First-principles data

When V_O⁰ in Bi₃Ni₃O₁₁ in #201 is calculated with r2SCAN meta-GGA, the total magnetic moment change ΔM upon vacancy formation is -1.3 μ_B.
When V_N⁰ in Na₃W₇N₁₂ in #162 is calculated with r2SCAN meta-GGA, the total magnetic moment change ΔM upon vacancy formation is 0.00 μ_B.
When a neutral Pt vacancy in YPt3Be2 in P6/mmm is calculated with r2SCAN meta-GGA, the total magnetic moment change ΔM upon vacancy formation is 0.00 μ_B.
When V_Al⁰ in W₄Al₃B₄ in #71 is calculated with r2SCAN meta-GGA, the total magnetic moment change ΔM upon vacancy formation is 0.00 μ_B.
We ran r2SCAN meta-GGA on V_O⁰ in NaTlCu₁₂Al₁₆Th₂O₄₈ in #196 and found that its total magnetic moment change ΔM upon vacancy formation is 0.00 μ_B.
When V_Te⁰ in Li₄Th₂Bi₂Te₃ in #166 is calculated with r2SCAN+D4, the total magnetic moment change ΔM upon vacancy formation is 0.00 μ_B.
When V_N⁰ in U₂SbN₂ in #139 is calculated with r2SCAN meta-GGA, the total magnetic moment change ΔM upon vacancy formation is 2.96 μ_B.
When a neutral O vacancy in Pb3CuRu4O14 in R-3m is calculated with r2SCAN meta-GGA, the total magnetic moment change ΔM upon vacancy formation is 0.32 μ_B.
When V_C⁰ in ZrNb₂C₂ in #166 is calculated with r2SCAN meta-GGA, the total magnetic moment change ΔM upon vacancy formation is 0.00 μ_B.
We ran r2SCAN meta-GGA on a neutral O vacancy in Zr4As2O13 in C2 and found that its total magnetic moment change ΔM upon vacancy formation is 0.00 μ_B.
When V_Ag⁰ in Ag₁₅Hg(AsO₄)(SO₄)₃Te₄ in #146 is calculated with r2SCAN meta-GGA, the total magnetic moment change ΔM upon vacancy formation is 0.00 μ_B.
We ran r2SCAN+rVV10 on V_Zn⁰ in K₂ZnH₂Te in #59 and found that its total magnetic moment change ΔM upon vacancy formation is 0.00 μ_B.
We ran r2SCAN meta-GGA on V_Zn⁰ in Zn₂₀Ge₂Si₁₈AsN₃₉ in #1 and found that its total magnetic moment change ΔM upon vacancy formation is 0.00 μ_B.
When V_Se⁰ in Sr₃Sn₂Se₅ in #12 is calculated with r2SCAN+rVV10, the total magnetic moment change ΔM upon vacancy formation is 0.00 μ_B.
We ran r2SCANh on V_Ti⁰ in Ti₂Si₂O₇ in #12 and found that its total magnetic moment change ΔM upon vacancy formation is 0.00 μ_B.
When V_O⁰ in Ca₂PbHfSi₂O₁₀ in #2 is calculated with r2SCAN meta-GGA, the total magnetic moment change ΔM upon vacancy formation is 0.00 μ_B.